Calculations on trigonal Ba3 Fe2 O9 Zr1 (#164) with r2SCAN+U yield a theoretical band gap of 0.00 eV.

Calculations on tetragonal ordered Sr$_{0.5}$Ca$_{0.5}$CuO$_2$ (#139) with DFT-r2SCAN yield a T$_N$ of 208 K, a T$_{ord}$ (mean field) of 352 K, a Θ$_{CW}$ of -366 K, an energy width of the spin-wave spectrum of 564 meV, a spin-wave velocity along the fastest direction of 150 km/s and a slowest magnon speed of 34 km/s.

With DFT-r2SCAN, we obtain for orthorhombic Nb2 Sb1 Ti1 (#40) a mean Ti Bader volume of 11.8 Å³, a mean Nb Bader volume of 18.0 Å³ and a mean Sb Bader volume of 24.8 Å³.

Calculations on monoclinic Pd5 Si3 (#15) with DFT-r2SCAN yield a density of states at the Fermi level of 0.26 per eV per atom.